Compound; System; Method; Remark; Average first-shell distance around gallium [Å]; min. NN distance of Ga [Å]; Longest Ga nearest-neighbor bond length [Å]; Ga off-centering distance [Å]; Average nearest-neighbor distance of the replaced atom in the undoped crystal [Å]
MgZnO₂ (Pmc21) with 6.25% of the Zn sites occupied by Ga (1.3×10²¹ cm⁻³); ordered alloy, periodic array of neutral dopants, at the undoped r2SCAN lattice, site symmetry m; r2SCAN; not checked against measurements; 1.882; 1.875; 1.889; 0.00; 1.982
MgZnO₂ (Pmc21) with 6.25% of the Mg sites occupied by Ga (1.3×10²¹ cm⁻³); ordered alloy, periodic array of neutral dopants, at the undoped r2SCAN lattice, site symmetry m; r2SCAN; not checked against measurements; 1.881; 1.877; 1.886; 0.02; 1.964